Computed values

rock-salt HfC [Fm-3m]
functional: r²SCAN
atomic volume: 12 Å^3/atom

SiNF [No. 29]
functional: r²SCAN
formation energy per atom: -2.2 eV/atom

Ir3Si [I4/mcm], (101) surface
functional: r²SCAN
vacuum work function: 5.1 eV

rock-salt vanadium carbide
functional: r²SCAN
magnetic moment per atom: 0.0 μB per atom

MgHfTa<sub>2</sub>O<sub>8</sub> [No. 15]
functional: HSE
atomic volume: 12 Å^3/atom

Zr<sub>9</sub>Ga<sub>2</sub>C<sub>6</sub> [No. 162]
functional: r²SCAN
average energy of a set of vacancies: 3.02 eV

LuAl<sub>3</sub>C<sub>3</sub> [No. 160]
functional: HSE
computed E<sub>gap</sub>: 0.8 eV

OsTeS [No. 198]
functional: HSE
computed smallest valence-to-conduction band separation at the same k-point: 1.10 eV
computed band gap including spin-orbit coupling: 0.61 eV

PdAu6Cd [I4/mmm], (001) surface
functional: r²SCAN
γ<sub>surf</sub>: 0.9 J/m^2

WOS [No. 160]
functional: r2SCAN+D4
mass per unit volume: 8.89 g/cm3
E<sub>compound</sub> − E<sub>competing</sub> phases: 131 meV atom⁻¹

Mn<sub>3</sub>FeCo<sub>4</sub>Bi<sub>2</sub> [No. 139]
functional: r²SCAN
magnetic moment per atom: 2.0 μB per atom

LiMgScNb<sub>6</sub>O<sub>11</sub> [No. 156], (10-10) surface plane
functional: r²SCAN
γ<sub>surf</sub>: 1.6 J/m^2

Ni(N<sub>2</sub>)(NO<sub>3</sub>)<sub>2</sub> [No. 7]
functional: r2SCAN+U+rVV10
atomic volume: 13 Å^3/atom

Na<sub>3</sub>Er<sub>4</sub>CuPd<sub>24</sub>O<sub>32</sub> [No. 44]
functional: r²SCAN
remark: 4f moments left out
magnetic moment per atom: 0.0 μB per atom

Cu<sub>9</sub>Mg<sub>2</sub>GaSn<sub>4</sub>Te<sub>16</sub> [No. 111]
functional: r2SCAN+rVV10
bulk modulus B<sub>0</sub>: 52 GPa

Co<sub>3</sub>Ir<sub>2</sub>Zn<sub>2</sub>Ga<sub>4</sub> [No. 164]
functional: GGA-PBEsol
formation energy per atom: -0.2 eV/atom